Task: estimate the r2SCAN result for potassium metagallate in R-3m, no. 166.
Answer: electron mass in the lightest direction 0.31 mₑ, electron mass in the heaviest direction 0.46 mₑ, density-of-states mass of the electrons 0.35 mₑ, electrons' distance to the next band at their edge 2.46 eV, electrons' least distance to the next band, among the states near their edge 2.38 eV and hole mass in the lightest direction 1.65 mₑ